4H-SiC:Be (P63mc, 1.56% of Si sites, [Be] = 7.6×10²⁰ cm⁻³), periodic neutral impurity centers of 3m symmetry, hexagonal site with a first shell of 4 C, pristine r2SCAN lattice vectors, non-SOC calculation
functional: DFT (r2SCAN)
remark: not checked against measurements; another form is close in energy, and other methods may prefer it; its carriers are neither clearly free nor bound; the valence band edge is ill-defined
theoretical mean energy of the minority-spin impurity band in the gap (above the valence band edge): 0.24 eV
theoretical bottom of the minority-spin impurity band in the gap (above the valence band edge): 0.16 eV
theoretical top of the minority-spin impurity band in the gap (above the valence band edge): 0.34 eV
filling of the minority-spin impurity band in the gap: 0.0 %
share on Be of the minority-spin impurity band in the gap: 7 %
share on Be's neighbors of the minority-spin impurity band in the gap: 34 %

InAlP2 (P-4m2) with Ge on 3.12% of the In sites (3.4×10²⁰ cm⁻³), ordered alloy, periodic array of neutral dopants, at the undoped r2SCAN lattice, no spin-orbit coupling
functional: LAK on r2SCAN geometries
remark: not checked against measurements
theoretical mean energy of the minority-spin impurity band in the gap (above the valence band edge): 2.23 eV
theoretical bottom of the minority-spin impurity band in the gap (above the valence band edge): 1.98 eV
theoretical top of the minority-spin impurity band in the gap (above the valence band edge): 2.34 eV
filling of the minority-spin impurity band in the gap: 2 %
share on Ge of the minority-spin impurity band in the gap: 26 %
share on Ge's neighbors of the minority-spin impurity band in the gap: 37 %

InAlP₂ (space group P-4m2) with 12.5% of the Al atoms replaced by Ge (1.4×10²¹ cm⁻³), ordered alloy supercell, periodic charge-neutral doping, pristine r2SCAN lattice constants, SOC not included
functional: LAK on r2SCAN geometries
remark: not checked against measurements
theoretical mean energy of the minority-spin impurity band in the gap (above the valence band edge): 2.24 eV
theoretical bottom of the minority-spin impurity band in the gap (above the valence band edge): 1.92 eV
theoretical top of the minority-spin impurity band in the gap (above the valence band edge): 2.36 eV
filling of the minority-spin impurity band in the gap: 1 %
share on Ge of the minority-spin impurity band in the gap: 28 %
share on Ge's neighbors of the minority-spin impurity band in the gap: 41 %